Relaxed structures from a DFT study of Ca on Si's site in SiC (P63mc); 4H polytype, on the quasi-cubic site of Si

They can include metastable forms, forms that only their symmetry keeps from distorting, and reference structures, such as a clean host or a free molecule. Many lattices were held, and may come from another functional. Learned potentials proposed many of the starting structures, and made any amorphous part.

A supercell with the defect (80 C, 1 Ca and 79 Si atoms, charge +1, net moment 3 μB), relaxed in HSE06:
160
Lattice="-6.1558 10.6622 0 7.6948 -2.6655 -10.0772 -12.3116 -5.3311 0" pbc="T T T"
Si 4.704 -2.676 -10.068
Si -7.692 -2.636 -10.073
Si -0.027 0.057 -10.072
Si 3.114 0.079 -10.068
Si -7.706 2.638 -10.075
Si -10.742 2.659 -10.075
Si -1.529 2.671 -10.073
Si -3.044 5.281 -10.073
C -6.156 -5.331 -8.19
C -3.08 -5.332 -8.193
C -7.695 -2.659 -8.184
C -4.623 -2.664 -8.187
C -1.545 -2.667 -8.192
C 4.624 -2.665 -8.185
C -9.233 -0.002 -8.185
C -6.155 0.002 -8.188
C -3.078 0 -8.189
C 0 0.006 -8.186
C 3.081 0.005 -8.186
C -10.767 2.665 -8.187
C -7.695 2.66 -8.185
C -4.616 2.667 -8.188
C -1.536 2.668 -8.187
C 1.537 2.666 -8.191
C -6.16 5.327 -8.192
C -3.072 5.329 -8.187
C 0.001 5.332 -8.189
C 1.54 -2.665 -7.849
Si -4.617 -6.221 -7.558
Si -6.159 -3.554 -7.558
Si -3.089 -3.558 -7.561
Si -7.692 -0.883 -7.553
Si -4.622 -0.887 -7.558
Si -1.542 -0.889 -7.56
Si 4.623 -0.885 -7.553
Si -9.234 1.773 -7.555
Si -6.156 1.774 -7.557
Si -3.077 1.778 -7.562
Si -0.002 1.786 -7.552
Si 3.078 1.789 -7.555
Si -7.702 4.436 -7.561
Si -4.618 4.442 -7.56
Si -1.532 4.438 -7.552
Si 1.538 4.442 -7.56
Si 0.013 7.105 -7.552
Si -0.046 -3.581 -7.517
Si 1.538 -0.837 -7.513
Si -3.034 7.083 -7.513
C -7.696 -6.219 -5.659
C -9.239 -3.554 -5.667
C -6.159 -3.555 -5.666
C -3.077 -3.556 -5.672
C -10.78 -0.893 -5.67
C -7.692 -0.885 -5.653
C -4.62 -0.886 -5.657
C -1.532 -0.893 -5.669
C -12.309 1.777 -5.66
C -9.235 1.776 -5.664
C -6.155 1.775 -5.657
C -3.077 1.778 -5.669
C -0.003 1.778 -5.66
C -10.774 4.442 -5.664
C -7.697 4.445 -5.672
C -1.54 4.441 -5.661
C -4.617 4.452 -5.669
C 1.54 -0.871 -5.627
C -6.171 7.099 -5.63
C -3.061 7.102 -5.626
Si -7.701 -2.668 -5.052
Si -4.613 -2.669 -5.055
Si -9.244 -0.003 -5.054
Si -3.069 -0.002 -5.059
Si -7.697 2.673 -5.056
Si -4.614 2.676 -5.058
Si -9.225 -5.322 -5.027
Si -6.153 -5.329 -5.039
Si -1.548 -2.664 -5.031
Si -6.154 0.003 -5.024
Si -0.005 0.008 -5.028
Si -13.837 2.67 -5.025
Si -10.77 2.667 -5.039
Si -1.54 2.667 -5.039
Si 1.536 2.666 -5.04
Si -9.233 5.332 -5.045
Si -6.16 5.323 -5.031
Si -3.074 5.324 -5.029
Si -0.002 5.331 -5.039
Si -4.616 7.997 -5.035
C -10.776 -2.669 -3.15
C -7.712 -2.679 -3.173
C -4.6 -2.675 -3.176
C -12.319 -0.001 -3.152
C -9.256 -0.01 -3.175
C -3.054 -0.008 -3.177
C -7.695 2.685 -3.177
C -4.612 2.69 -3.177
C -9.231 5.333 -3.158
C -9.232 -5.336 -3.146
C -6.154 0.001 -3.073
C 0.005 -0.002 -3.145
C -13.847 2.669 -3.142
C -10.773 2.666 -3.148
C -1.54 2.665 -3.148
C -12.31 5.332 -3.148
C -6.156 5.33 -3.146
C -3.078 5.335 -3.146
C -7.694 7.997 -3.146
C -4.617 7.995 -3.148
Si -6.156 -1.843 -2.558
Si -7.754 0.921 -2.565
Si -4.556 0.923 -2.581
Si -7.696 -4.452 -2.519
Si -10.767 -4.445 -2.52
Si -12.312 -1.776 -2.522
Si -9.237 -1.78 -2.533
Si -3.075 -1.778 -2.532
Si -13.851 0.893 -2.519
Si -10.785 0.888 -2.525
Si -1.525 0.89 -2.525
Si -15.39 3.551 -2.517
Si -12.309 3.557 -2.516
Si -9.236 3.561 -2.528
Si -6.155 3.555 -2.532
Si -3.07 3.566 -2.524
Si -10.766 6.215 -2.527
Si -7.695 6.219 -2.523
Si -4.617 6.221 -2.519
Si -6.152 8.884 -2.519
C -6.152 -2.132 -0.733
C -8.011 1.072 -0.737
C -4.267 1.088 -0.747
C -10.758 -4.445 -0.624
C -12.308 -1.774 -0.625
C -9.232 -1.779 -0.632
C -13.857 0.9 -0.624
C -10.827 0.89 -0.627
C -1.484 0.894 -0.627
C -15.396 3.539 -0.622
C -12.314 3.554 -0.621
C -9.257 3.584 -0.629
C -6.153 3.552 -0.629
C -3.046 3.599 -0.626
C -13.872 6.173 -0.624
C -10.756 6.184 -0.629
C -7.691 6.221 -0.625
C -4.621 6.219 -0.623
C -9.231 8.886 -0.629
C -6.151 8.885 -0.622
Ca -6.138 0.018 -0.097
Si -13.838 -2.66 -0.001
Si -10.776 -2.671 -0.005
Si -7.73 -2.728 -0.002
Si -12.341 -0.001 0
Si -9.309 -0.005 -0.001
Si -13.853 2.669 -0.001
Si -10.784 2.666 -0.003
Si -12.313 5.322 -0.002
Si -6.157 5.338 -0.003
Si -7.685 7.994 -0.002
Si -4.619 7.99 0.001
